[PET-OMat-S (machine-learned potential)] La2Au3Al4Ge (P-4m2), -2% uniaxial strain along [100]: energy relative to the unstrained cell = 2.847 meV/atom, uniaxial stress, positive in tension = -2.128 GPa